| compound | system | theory | remark | result |
|---|---|---|---|---|
| an isolated pair of neutral Zr and Pd atoms | lowest electronic state found, relative to the separate atoms | scalar-relativistic MP2 | not checked against measurements | interaction energy (0.4 Å apart) 5229.4 eV; interaction energy (0.45 Å apart) 3676.5 eV; interaction energy (0.5 Å apart) 2667.4 eV; interaction energy (0.6 Å apart) 1517.5 eV; interaction energy (0.7 Å apart) 905.6 eV; interaction energy (0.8 Å apart) 536.4 eV |
| an isolated pair of neutral Cl and Ni atoms | lowest electronic state found, relative to the separate atoms | scalar-relativistic MP2 | not checked against measurements | interaction energy (0.2 Å apart) 9028.9 eV; interaction energy (0.25 Å apart) 5638.2 eV; interaction energy (0.3 Å apart) 3668.3 eV; interaction energy (0.35 Å apart) 2454.9 eV; interaction energy (0.4 Å apart) 1703.3 eV; interaction energy (0.45 Å apart) 1226.1 eV |
| free pair of neutral argon and indium atoms | lowest-energy electronic solution found, vs. two non-interacting atoms | scalar-relativistic CCSD(T) | not checked against measurements | interaction energy (0.3 Å apart) 6179.9 eV; interaction energy (0.35 Å apart) 4203.0 eV; interaction energy (0.4 Å apart) 2946.9 eV; interaction energy (0.45 Å apart) 2137.4 eV; interaction energy (0.5 Å apart) 1593.8 eV; interaction energy (0.6 Å apart) 942.2 eV |
| free pair of neutral calcium and mercury atoms | lowest-energy electronic solution found, vs. two non-interacting atoms | scalar-relativistic r2SCAN | not checked against measurements | interaction energy (2.2 Å apart) 2.442 eV; interaction energy (2.4 Å apart) 1.333 eV; interaction energy (2.6 Å apart) 0.594 eV; interaction energy (2.8 Å apart) 0.191 eV; interaction energy (3 Å apart) -0.012 eV; interaction energy (3.25 Å apart) -0.115 eV |
| free pair of neutral calcium and vanadium atoms | lowest-energy electronic solution found, vs. two non-interacting atoms | scalar-relativistic Hartree-Fock | not checked against measurements | interaction energy (1.8 Å apart) 6.031 eV; interaction energy (2 Å apart) 3.959 eV; interaction energy (2.2 Å apart) 2.632 eV; interaction energy (2.4 Å apart) 1.705 eV |
| free pair of neutral chromium and strontium atoms | lowest-energy electronic solution found, vs. two non-interacting atoms | scalar-relativistic r2SCAN | not checked against measurements | interaction energy (1.2 Å apart) 49.13 eV; interaction energy (1.3 Å apart) 31.95 eV; interaction energy (1.4 Å apart) 20.90 eV; interaction energy (1.5 Å apart) 13.82 eV; interaction energy (1.6 Å apart) 9.346 eV; interaction energy (1.8 Å apart) 4.550 eV |
| an isolated pair of neutral Ne and Pt atoms | lowest electronic state found, relative to the separate atoms | scalar-relativistic PBE0 | not checked against measurements; lacks spin-orbit coupling, which matters here | interaction energy (2.6 Å apart) 0.117 eV; interaction energy (2.8 Å apart) 0.053 eV |
| an isolated pair of neutral He and Sr atoms | lowest electronic state found, relative to the separate atoms | scalar-relativistic PBE0 | not checked against measurements | interaction energy (0.07 Å apart) 9115.5 eV; interaction energy (0.1 Å apart) 5341.6 eV; interaction energy (0.125 Å apart) 3713.5 eV; interaction energy (0.15 Å apart) 2695.2 eV; interaction energy (0.2 Å apart) 1555.9 eV; interaction energy (0.25 Å apart) 992.3 eV |
| an isolated pair of neutral S and Co atoms | lowest electronic state found, relative to the separate atoms | scalar-relativistic CCSD(T) | not checked against measurements | interaction energy (0.6 Å apart) 483.5 eV; interaction energy (0.7 Å apart) 275.1 eV; interaction energy (0.8 Å apart) 154.1 eV; interaction energy (0.9 Å apart) 89.41 eV; interaction energy (1 Å apart) 54.02 eV; interaction energy (1.1 Å apart) 33.14 eV |
| free pair of neutral carbon and iodine atoms | lowest-energy electronic solution found, vs. two non-interacting atoms | scalar-relativistic PBE0 | not checked against measurements | interaction energy (0.5 Å apart) 693.4 eV; interaction energy (0.6 Å apart) 399.3 eV; interaction energy (0.7 Å apart) 241.1 eV; interaction energy (0.8 Å apart) 152.8 eV; interaction energy (0.9 Å apart) 99.65 eV; interaction energy (1 Å apart) 65.15 eV |
| isolated neutral B–B atom pair | lowest-energy electronic solution found, vs. two non-interacting atoms | scalar-relativistic CCSD(T) | not checked against measurements | interaction energy (0.05 Å apart) 5359.0 eV; interaction energy (0.07 Å apart) 3456.7 eV; interaction energy (0.1 Å apart) 2109.5 eV; interaction energy (0.125 Å apart) 1518.4 eV; interaction energy (0.15 Å apart) 1141.1 eV; interaction energy (0.2 Å apart) 693.0 eV |
| free pair of neutral neon and silver atoms | lowest-energy electronic solution found, vs. two non-interacting atoms | scalar-relativistic Hartree-Fock | not checked against measurements | interaction energy (1.1 Å apart) 52.61 eV; interaction energy (1.2 Å apart) 33.87 eV; interaction energy (1.3 Å apart) 21.79 eV; interaction energy (1.4 Å apart) 14.08 eV; interaction energy (1.5 Å apart) 9.179 eV; interaction energy (1.6 Å apart) 6.051 eV |